## CaIr<sub>2</sub>Ga<sub>2</sub> (space group P4/nmm)
DFT-r2SCAN results
shear modulus: 35 GPa
Young's modulus: 97 GPa